Within SevenNet-l3i5 (machine-learned potential), Hf3CrN4 (R-3m) is found to have a volume of 11 Å³/atom.
Within PBEsol, Ba2MgCd4Al3 (#115) (remark: without LO-TO splitting) is found to have a top optical phonon of 238 cm-1.
WSSe (#6) was studied in rev-vdW-DF2 (remark: doubtful), where its mean electron mass equals 0.50 m_e.
MgGa2SnN4 (#25) (uniaxial [010] strain of -3.6%, laterally clamped) was studied in HSE06, where its calculated band gap equals 1.9 eV.
Ga5Al2P4Sb3 (#160) (+2.4% equibiaxial strain in (10-10)) was studied in PBEsol, where its energy relative to the unstrained cell equals 10.52 meV/atom and its mean in-plane stress, positive in tension equals 2.969 GPa.
Within rVV10, ZrHfSe2Te2 (#10) (under uniaxial strain of -1.5% in the [100] direction) is found to have a volume of 29 Å³/atom.
Within PET-OMat-S (machine-learned potential), HfMo3Se2Te6 (P3m1) (remark: doubtful: it includes the strain energy of another functional's geometry) is found to have an energy of formation of -0.5 eV/atom.
La2NiGa10 (#139) was studied in PBE, where its calculated gap between filled and empty bands at the mesh's k-points, which can be wider than the band gap (0 if under 0.1 eV) equals 0.00 eV.
Al3As2Sb (#164) was studied in PBEsol, where its energy of formation equals -0.2 eV/atom.
Within HSE06+D3(BJ), InGa2S3 (#12) is found to have a calculated band gap of 2.1 eV.
YNiS3 (#62) (under biaxial strain of -3% in the (001) plane, other dimensions fixed) was studied in SOGGA, where its density of states within about 0.4 eV of the Fermi level equals 0.458 states/eV per atom.
SbAlF6 (#148) was studied in PET-OMat-S (machine-learned potential), where its shear modulus (Hill average) equals 23.07 GPa, its Young's modulus (Hill average) equals 48.76 GPa, its elastic constant C11 equals 46.34 GPa, its elastic constant C12 equals -13.52 GPa, its elastic constant C13 equals 15.30 GPa and its elastic constant C33 equals 56.01 GPa.